## aluminum arsenite (space group R-3)
HSE06 results
volume per atom: 14.5 Å³/atom

## Ca1 O12 Ru3 (space group Cc)
r2SCAN results
highest magnetic moment on any atom: 0.25 μ_B
magnetization: 0.08 T
abs((N_↑ − N_↓)/(N_↑ + N_↓)) at EF: 100 %
FM stabilisation energy against the most favourable competing order: 6 meV per magnetic atom

## F6 Nb1 V1 (space group R-3)
r²SCAN+rVV10 results
ρ: 4.02 g/cm³
energy relative to the most stable decomposition products: 14 meV/atom
atomisation energy per atom: 5.31 eV/atom

## Mo2 Nb1 Ti2 (space group R-3m)
r2SCAN results
ρ: 7.69 g/cm³
energy relative to the most stable decomposition products: -1 meV/atom
atomisation energy per atom: 5.52 eV/atom
DOS at EF: 1.07 per eV per atom

## TiNb3S6 (space group P6322)
r²SCAN+rVV10 results
remark: the magnetic order is undecided
highest magnetic moment on any atom: 0.76 μ_B
magnetization: 0.07 T
abs((N_↑ − N_↓)/(N_↑ + N_↓)) at EF: 74 %
FM stabilisation energy against the most favourable competing order: 2 meV per magnetic atom

## Ce6Mg23Si (space group Fm-3m)
r2SCAN results
formation energy from the elements: -0.13 eV/atom

## W4MoO12 (space group I4/mmm)
r2SCAN results
magnetization M: 0.15 Bohr magnetons per atom

## Al3 N5 Sr3 (space group P-1)
r2SCAN results
compression modulus: 113 GPa

## F6 Ga2 Mn1 (space group C2/c)
r²SCAN+U results
volume per atom: 14.9 Å³/atom

## Co1 Nd1 Zn4 (space group P-6m2), (11-20) facet
r2SCAN results
surface energy σ: 1.26 J/m^2

## Fe1 Mg1 Pt6 (space group P4/mmm), (111) facet
r2SCAN results
work function Φ: 4.83 eV

## Al2 C2 Ta1 Ti3 (space group P3m1)
PBEsol+DMFT at 600 K with a fixed double counting, paramagnetic results
charge gap of the paramagnetic DMFT solution: 0.0 eV
DFT+DMFT mass enhancement factor: 1.10
Sommerfeld coefficient γ per formula unit from DMFT: 6.6 mJ/(mol K²)
largest unscreened (instantaneous) local moment along one axis within DMFT: 1.56 μ_B
largest dynamically screened local magnetic moment along a single axis in the paramagnetic phase (DMFT): 0.08 μ_B

## N2 Sc3 (space group R-3m)
r2SCAN results
magnetization M: 0.00 Bohr magnetons per atom

## Co2 Nb3 Si1 (space group Fd-3m)
r2SCAN results
magnetization M: 0.40 Bohr magnetons per atom

## In1 N2 Y3 (space group P6_3/mmc)
the RPA on the bulk modulus (on r²SCAN's orbitals) results
bulk modulus in the random-phase approximation: 108 GPa

## FeNi7 (space group Fm-3m)
r2SCAN results
remark: the crystal is unstable
energy released in the reaction with solid sulfur: 1.12 eV per S atom